DFT results

| compound | symmetry | case | theory | remark | result | experiment |
|---|---|---|---|---|---|---|
| Au3Ag2BiIn2 | Fmmm | - | HISS | - | computed VBM–CBM gap 0.00 eV | - |
| CaFeC | - | slab model of the (100) surface, about 12 Å thick, orientation given in the ordered crystal's axes, with cadmium in place of the outermost calcium | PBEsol+DMFT | - | largest screened d-shell local moment in the paramagnetic phase 0.308 μB; maximum equal-time d-shell moment 1.770 μB; quasiparticle mass enhancement 1.252 | - |
| FePtPdCu | I-4m2 | Pb substituting for Pd, 1 in 8 | r²SCAN+rVV10 | doubtful: it includes the strain energy of another functional's geometry | substitution energy E_sub 1.80 eV | - |
| MgZnAl4O8 | R3m | neutral Mg vacancy, 56-atom cell, from the pure elements | PBEsol | - | defect formation enthalpy ΔH_f 8.45 eV | - |
| B5P2AsSb2 | C2 | - | r²SCAN | - | atomic volume 14.4 Å³/atom | - |
| Mg3RhAl3Si2 | P31m | - | r²SCAN | - | cell parameter a 6.659 Å; length of lattice vector c 3.972 Å | - |
| HfZrAuAg | P4mm | - | HSEsol | - | computed VBM–CBM gap 0.00 eV | - |
| TiTa2Fe3 | P4/mmm | neutral iron vacancy (14-fold site), 24-atom host supercell, chemical potentials taken from the elemental phases | OFR2 | doubtful: it includes the strain energy of another functional's geometry | defect formation enthalpy ΔH_f 1.88 eV | - |
| Ba6SSe5 | C2/m | antimony atom occupying a selenium lattice site (site 2 of 3), substituted fraction x = 1/20 | r²SCAN | - | substitution energy E_sub 3.44 eV | - |
| Y6C3Br4Cl2 | P-1 | - | LDA | doubtful: it includes the strain energy of another functional's geometry | E_f -1.70 eV per atom | - |
| Zr3PdCu2Al3 | P31m | neutral antisite zirconium on the copper sublattice, 27 atoms per supercell | PBEsol | - | DOS within ~0.4 eV of E_F 0.623 states/eV per atom | - |
| Mg2Hg4Se3Te3 | P1 | aluminum atom occupying a mercury lattice site (site 3 of 4), substituted fraction x = 1/12 | PBEsol | - | substitution energy E_sub -0.54 eV | - |
| ZrNi2Si | - | slab model of the (10-10) surface, about 10 Å thick, orientation given in the ordered crystal's axes, with platinum in place of the outermost nickel | r²SCAN | - | computed VBM–CBM gap 0.00 eV | - |
| UHg2 | P6/mmm | (10-10) surface plane, film thickness 4.4 Å | PBEsol | - | E_surf 1.09 J m⁻² | - |
| Au3Cu7 | C2/m | (100) surface, 19.9 Å film | r²SCAN+SOC | - | computed VBM–CBM gap 0.00 eV | - |
| 9R Li | R-3m | (0001) surface plane, film thickness 7.4 Å | r²SCAN | - | E_surf 0.54 J m⁻² | - |
| FeBiO4 | I41md | - | r²SCAN | - | net spin moment 0.52 Bohr magnetons per atom | - |
| Nb14WPt | Cmmm | neutral niobium vacancy (site 2 of 6), 32 atoms per supercell | HSE06 | - | DOS within ~0.4 eV of E_F 0.817 states/eV per atom | - |
| ScCo4Zn | F-43m | neutral antisite cobalt on the zinc sublattice, 24 atoms per supercell | r²SCAN | - | mean outward NN displacement Δr around the defect -0.013 Å; max. displacement of host atoms 0.034 Å | - |
| Ta2O5 | Pmmn | - | LDA | - | computed maximum bandgap in the neighbourhood of the Fermi energy 2.241 eV; computed ε(lowest unoccupied) − ε(highest occupied) 2.241 eV | Ta2O5 (phase not stated): band gap 3.9 eV |
| Bi2AsSe | R-3m | neutral As-on-Bi antisite, 28-atom cell, from the pure elements | r²SCAN | - | defect formation enthalpy ΔH_f 0.30 eV | - |
| TiTaCo2Al4 | Pmm2 | neutral tantalum vacancy, 32-atom host supercell, chemical potentials taken from the elemental phases | HSE06 | doubtful: it includes the strain energy of another functional's geometry | defect formation enthalpy ΔH_f 1.46 eV | - |
| ScGeO | P4/nmm | nitrogen atom occupying an oxygen lattice site, substituted fraction x = 1/8 | OFR2 | doubtful | DOS within ~0.4 eV of E_F 0.194 states/eV per atom | - |
| Ti5Sn | Cmmm | (100) surface plane, film thickness 6.0 Å | PBEsol | - | DOS within ~0.2 eV of E_F 1.481 states/eV per atom | - |